Computed values

Co4NiCu3 in R-3m, neutral Cu vacancy, 32-atom cell; r2SCAN; density of states within about 0.4 eV of the Fermi energy: 0.796 states/eV per atom; spin polarization ratio near the Fermi energy: -66.55 %; total spin moment ms of the cell: 31.79 μ_B; highest spin moment of any atom: 1.977 μ_B